First-principles data

Calculations on an M-phase (P21/c) Hf0.5Zr0.5O2 (110) film with 8 layers of metal ions and vacuum on both sides (layered Hf/Zr ordering, 3 adsorbed H2O per face, 38 Å² surface cell) with r2SCAN+rVV10 (remark: not checked against measurements; sensitive to the arrangement of H; the k-mesh can miss a band edge) yield an ionisation energy (face with the higher vacuum level) of 6.25 eV, an ionisation energy (face with the lower vacuum level) of 6.14 eV, an electron affinity (face with the higher vacuum level) of 1.75 eV, an electron affinity (face with the lower vacuum level) of 1.64 eV and a computed band gap (counting any surface states) of 4.49 eV. With one-shot HSE06 on r2SCAN+rVV10 orbitals and geometries, we obtain for a free-standing (101) slab of tetragonal (P42/nmc) HfO2 with 5 cation layers (indexing cell: 3.6 × 3.6 × 5.2 Å, surface substitution: 3 O by 2 N, substitutions per face: 1 per 45 Å² cell) (remark: this method missed its lab check; it may have no barrier to the lower form; only metastable; the k-mesh can miss a band edge) an ionisation energy (from the bulk band edge, mean of both faces) of 7.88 eV. With one-shot HSE06 on r2SCAN+rVV10 orbitals and geometries, we obtain for an M-phase (P21/c) ZrO2 (100) film with 6 layers of metal ions and vacuum on both sides (p(1×2) cell, clean slab) (remark: this method missed its lab check; the k-mesh can miss a band edge) an ionisation energy (from the bulk band edge, mean of both faces) of 8.51 eV. Calculations on a freestanding (001)-oriented rutile SnO2 (P42/mnm) film 16 cation layers thick (clean surface) with r2SCAN+rVV10 (remark: the same calculation in HSE06 missed its lab check; the k-mesh can miss a band edge) yield an ionisation energy (from the bulk band edge, mean of both faces) of 6.59 eV. Calculations on a freestanding (001)-oriented rutile GeO2 (P42/mnm) film 16 cation layers thick (clean surface) with one-shot HSE06 on r2SCAN+rVV10 orbitals and geometries (remark: this method missed its lab check; the k-mesh can miss a band edge) yield an ionisation energy (from the bulk band edge, mean of both faces) of 8.02 eV.